MgZnO2 (Pmc21) with Nb on 12.5% of the Zn sites (2.6×10²¹ cm⁻³), ordered alloy, periodic array of neutral dopants, at the undoped r2SCAN lattice, site symmetry m, no spin-orbit coupling / TASK on r2SCAN geometries (remark: not checked against measurements; the host is distorted throughout the cell; another form is close in energy, and other methods may prefer it) / mean energy of the third-lowest majority-spin Nb d level in the conduction band (above the valence band edge): 8.07 eV / bottom of the third-lowest majority-spin Nb d level in the conduction band (above the valence band edge): 7.34 eV / top of the third-lowest majority-spin Nb d level in the conduction band (above the valence band edge): 9.13 eV / filling of the third-lowest majority-spin Nb d level in the conduction band: 0.0 % / share on Nb of the third-lowest majority-spin Nb d level in the conduction band: 34 %